Simulation summary

interstitial H at the L1_2 Al3Sc Σ5 (210)[001] symmetric tilt grain boundary, 0.89 solute atoms per nm²
functional: RPBE
remark: not checked against measurements
energy of segregation from the same kind of site in bulk Al3Sc to the most stable site (negative if bound): -0.45 eV